{"formula": "In₂O₃ (bixbyite), (111) surface, no adsorbates", "case": "reaction In(HCOO)* + HCOOH(g) → In(HCOO)2* + H* (on O) at a top In atom (originally bonded to 5 O), 1.78 nm² cell", "xc": "RPBE//r2SCAN+rVV10", "remark": "not checked against measurements; a state may be metastable", "energy of reaction for ligand uptake [eV]": -0.37}
{"formula": "LiF (100)", "case": "reaction Li* + F* + Si(CH3)3(OCH3)(g) → Li(OCH3)* + SiF(CH3)3(g) at a top Li atom (originally bonded to 5 F), 1.18 nm² cell", "xc": "HSE06-D3(BJ)//r2SCAN+rVV10", "remark": "not checked against measurements", "energy of reaction for ligand uptake [eV]": 0.38}
{"formula": "amorphous AlOF", "case": "reaction AlH* + F* + H2(g) → AlH2* + HF(g) at a top Al atom (originally bonded to 4 F and 2 O), in a rebuilt form of the surface, 1.39 nm² cell", "xc": "RPBE//r2SCAN+rVV10", "remark": "not checked against measurements; a state may be metastable; one site of one small amorphous model", "energy of reaction for ligand uptake [eV]": 1.81}
{"formula": "NiCl₂ (10-14)", "case": "reaction Ni(THF)* + THF(g) → Ni(THF)2* at a top Ni atom (originally bonded to 5 Cl), 1.44 nm² cell", "xc": "rev-vdW-DF2//r2SCAN+rVV10", "remark": "not checked against measurements", "energy of reaction for ligand uptake [eV]": 0.09}
{"formula": "F-covered monoclinic HfO₂(-111), 18.3 F atoms/nm²", "case": "reaction Hf(NH2)2* + F* + NH3(g) → Hf(NH2)3* + HF(g) at a top Hf atom (originally bonded to already come out onto the surface, 6.3 Å from its site, and has 6 F), in a rebuilt form of the surface, 1.31 nm² cell", "xc": "r2SCAN+rVV10", "remark": "not checked against measurements; the surface has many rebuilt forms, and lower ones may exist; the surface is metastable, as it has a lower form", "energy of reaction for ligand uptake [eV]": 0.70}
{"formula": "(110)-oriented rutile TiO₂ with a bare surface", "case": "reaction Ti(CH3COO)3* + CH3COOH(g) → Ti(CH3COO)4* + H* (on O) at a top Ti atom (originally bonded to 5 O), 1.15 nm² cell", "xc": "HSE06-D3(BJ)//r2SCAN+rVV10", "remark": "not checked against measurements; a state may be metastable; crowded by its periodic images; sensitive to the slab's thickness", "energy of reaction for ligand uptake [eV]": -0.71}
{"formula": "bare β-Ga2O3(010)", "case": "reaction Ga* + Hhfac(g) → Ga(hfac)* + H* (on O) at a top Ga atom (originally bonded to 3 O), 1.37 nm² cell", "xc": "HSE06-D3(BJ)//r2SCAN+rVV10", "remark": "not checked against measurements; the surface is metastable, as it has a lower form", "energy of reaction for ligand uptake [eV]": -3.04}
{"formula": "a-HfF₄", "case": "reaction HfBr2* + F* + SiBr4(g) → HfBr3* + SiFBr3(g) at a top Hf atom (originally bonded to 6 F), 1.39 nm² cell", "xc": "r2SCAN+rVV10", "remark": "not checked against measurements; a state may be metastable; one site of one small amorphous model", "energy of reaction for ligand uptake [eV]": -0.09}
{"formula": "β-ZrF4(-111)", "case": "reaction Zr* + F* + HCOOH(g) → Zr(HCOO)* + HF(g) at a top Zr atom (originally bonded to 6 F), 1.80 nm² cell", "xc": "HSE06-D3(BJ)//r2SCAN+rVV10", "remark": "not checked against measurements", "energy of reaction for ligand uptake [eV]": 0.13}
{"formula": "F-covered amorphous Al₂O₃ (7.2 F atoms/nm²)", "case": "reaction AlI2* + F* + HI(g) → AlI3* + HF(g) at a top Al atom (originally bonded to 2 O and 2 F), 1.11 nm² cell", "xc": "ωB97M-V//r2SCAN+rVV10", "remark": "not checked against measurements; a state may be metastable; one patch of a glass that a learned potential made; the surface is metastable, as it has a lower form", "energy of reaction for ligand uptake [eV]": 1.28}
{"formula": "YF3(010)", "case": "reaction Y* + F* + CH4(g) → Y(CH3)* + HF(g) at a top Y atom (originally bonded to 8 F), 1.66 nm² cell", "xc": "HSE06-D3(BJ)//r2SCAN+rVV10", "remark": "not checked against measurements", "energy of reaction for ligand uptake [eV]": 2.80}
{"formula": "GaN(0001), with three F for every four top Ga atoms", "case": "reaction Ga* + F* + Al(CH3)3(g) → Ga(CH3)* + AlF(CH3)2(g) at a top Ga atom (originally bonded to 3 N and 3 F), 1.40 nm² cell", "xc": "HSE06-D3(BJ)//r2SCAN+rVV10", "remark": "not checked against measurements; the polar slab has an unscreened field", "energy of reaction for ligand uptake [eV]": -1.36}
{"formula": "(11-20) face of alpha-AlF₃", "case": "reaction AlCl* + F* + SiCl4(g) → AlCl2* + SiFCl3(g) at a top Al atom (originally bonded to 5 F), 1.39 nm² cell", "xc": "r2SCAN+rVV10", "remark": "not checked against measurements; a state may be metastable", "energy of reaction for ligand uptake [eV]": 0.24}
{"formula": "bare (10-10) face of hexagonal wurtzite ZnO", "case": "reaction Zn(acac)* + Hacac(g) → Zn(acac)2* + H* (on O) at a top Zn atom (originally bonded to 3 O), 1.34 nm² cell", "xc": "RPBE//r2SCAN+rVV10", "remark": "not checked against measurements; a state may be metastable; crowded by its periodic images", "energy of reaction for ligand uptake [eV]": -0.12}
{"formula": "ZnF₂ (110)", "case": "reaction Zn* + F* + CH4(g) → Zn(CH3)* + HF(g) at a top Zn atom (originally bonded to 5 F), 1.65 nm² cell", "xc": "HSE06-D3(BJ)//r2SCAN+rVV10", "remark": "not checked against measurements", "energy of reaction for ligand uptake [eV]": 1.92}
{"formula": "fluorinated monoclinic HfO2(-111), with 18.3 F per nm²", "case": "reaction Hf(CO)* + CO(g) → Hf(CO)2* at a top Hf atom (originally bonded to already come out onto the surface, 6.3 Å from its site, and has 6 F), in a rebuilt form of the surface, 1.31 nm² cell", "xc": "ωB97M-V//r2SCAN+rVV10", "remark": "not checked against measurements; a state may be metastable; the surface has many rebuilt forms, and lower ones may exist; the surface is metastable, as it has a lower form", "energy of reaction for ligand uptake [eV]": -0.50}
{"formula": "β-ZrF4(100)", "case": "reaction ZrI2* + F* + HI(g) → ZrI3* + HF(g) at a top Zr atom (originally bonded to 6 F), 1.54 nm² cell", "xc": "rev-vdW-DF2//r2SCAN+rVV10", "remark": "not checked against measurements", "energy of reaction for ligand uptake [eV]": 1.35}
{"formula": "a-GaF₃", "case": "reaction Ga* + F* + SiCl4(g) → GaCl* + SiFCl3(g) at a top Ga atom (originally bonded to 5 F), 1.39 nm² cell", "xc": "HSE06-D3(BJ)//r2SCAN+rVV10", "remark": "not checked against measurements; one site of one small amorphous model", "energy of reaction for ligand uptake [eV]": -0.89}
{"formula": "CoCl₂ (10-14)", "case": "reaction Co* + NH3(g) → Co(NH3)* at a top Co atom (originally bonded to 5 Cl), 1.49 nm² cell", "xc": "ωB97M-V//r2SCAN+rVV10", "remark": "not checked against measurements", "energy of reaction for ligand uptake [eV]": -1.14}
{"formula": "SnF₄ (001)", "case": "reaction Sn* + F* + CH3OH(g) → Sn(OCH3)* + HF(g) at a top Sn atom (originally bonded to 6 F), 1.65 nm² cell", "xc": "RPBE//r2SCAN+rVV10", "remark": "not checked against measurements", "energy of reaction for ligand uptake [eV]": 0.27}
{"formula": "LaF₃ (0001)", "case": "reaction La(C2H5)2* + F* + C2H6(g) → La(C2H5)3* + HF(g) at a top La atom (originally bonded to 9 F), 1.33 nm² cell", "xc": "rev-vdW-DF2//r2SCAN+rVV10", "remark": "not checked against measurements; a state may be metastable", "energy of reaction for ligand uptake [eV]": 4.27}
{"formula": "MgF₂ (110)", "case": "reaction Mg(CO)* + CO(g) → Mg(CO)2* at a top Mg atom (originally bonded to 5 F), 1.58 nm² cell", "xc": "HSE06-D3(BJ)//r2SCAN+rVV10", "remark": "not checked against measurements; a state may be metastable", "energy of reaction for ligand uptake [eV]": 1.67}
{"formula": "fivefold site on the (100) surface of ScF₃", "case": "reaction Sc(CH3)2* + F* + Al(CH3)3(g) → Sc(CH3)3* + AlF(CH3)2(g) at a top Sc atom (originally bonded to 5 F), 1.62 nm² cell", "xc": "r2SCAN+rVV10", "remark": "not checked against measurements", "energy of reaction for ligand uptake [eV]": 0.64}
{"formula": "a-HfOF₂", "case": "reaction Hf(CH3)* + F* + Al(CH3)3(g) → Hf(CH3)2* + AlF(CH3)2(g) at a top Hf atom (originally bonded to 6 F), 1.39 nm² cell", "xc": "ωB97M-V//r2SCAN+rVV10", "remark": "not checked against measurements; one site of one small amorphous model", "energy of reaction for ligand uptake [eV]": 0.40}